DFT results

CH2NCH adsorbed on the Si-terminated (112) surface of tetragonal WSi2 by rev-vdW-DF2 (remark: this method missed its lab check) → formation energy w.r.t. CH4(g) + NH3(g) + H2(g) 2.27 eV
TiN/o-Hf0.5Zr0.5O2/TiN stack in short circuit ((001)-oriented Pca2_1 film, Ti-terminated (111) electrodes), t = 8 cation layers, ordered alloy, B1 TiN strain-matched to the film, abrupt monodomain model, P = 0 for cubic fluorite, 1/2 excess O per outermost cation at the top interface, P pointing from top to bottom by PBEsol with a finer k-mesh on r2SCAN+rVV10 geometries (remark: not checked against measurements; the film became distorted at an interface; the reference film became distorted at an interface; includes any change in the interface's reconstruction) → uncorrected reaction energy for adding oxygen to the stoichiometric interface from O2 at 0 K -5.35 eV per O added